| Formula | Space group | Functional | Result |
|---|---|---|---|
| Ga2ScAsS3 | Cm, no. 8 | DFT (r2SCAN) | mean bond length at the Ga site for 4-fold coordination 2.366 Å |
| NaBaAs | P-6m2, no. 187 | DFT (r2SCAN) | conduction-band effective mass 0.11 m₀ |